First-principles data

| crystal | case | functional | remark | result |
|---|---|---|---|---|
| a-Hf33.33O66.67 | carbon substituting for oxygen (CO), mean over sites | r²SCAN | the same calculation in HSE06 failed its lab check; a learned potential made the glass | double donor level (+/2+) above E_v 2.05 eV; donor level (0/+) above E_v 2.27 eV; acceptor level (-/0) above E_v 2.54 eV; double acceptor level (2-/-) above E_v 2.48 eV; transition level (0/2+) above E_v 2.16 eV; transition level (-/+) above E_v 2.41 eV |
| amorphous 62.7Bi2O3-19.1Al2O3-18.2SiO2 (mol%) | - | r2SCAN+rVV10 | a learned potential made the glass; this method failed its lab check; its conductivities tend to be low | thermal conductivity at 600 K from Allen-Feldman theory 0.573 W/(m K) |